KLi6IrO6 (space group R-3m) by r²SCAN (remark: without LO-TO splitting) => highest phonon wavenumber at q = 0 (without LO–TO splitting) 679 cm-1
Ti3Se4 (space group C2/m) by r²SCAN (remark: has imaginary modes; without LO-TO splitting) => highest phonon wavenumber at q = 0 (without LO–TO splitting) 303 cm-1
NiPNO5 (space group Pmn2_1) by r2SCAN+U+rVV10 (remark: without LO-TO splitting) => highest phonon wavenumber at q = 0 (without LO–TO splitting) 2031 cm-1
HfVGe (space group P4/nmm) by r²SCAN (remark: without LO-TO splitting) => highest phonon wavenumber at q = 0 (without LO–TO splitting) 315 cm-1